DFT results

When Al3Sc (Pm-3m) (L12 structure, under a constant hydrostatic pressure of 8 GPa, in tension along [100], other stresses relaxed, stress and strain counted from the hydrostatic state) is calculated with r2SCAN, the interatomic distance for the most elongated Al–Al neighbor pair under 12.5% tensile strain is 2.973 angstrom and the interatomic distance for the most elongated Al–Al neighbor pair under 15% tensile strain is 3.004 angstrom.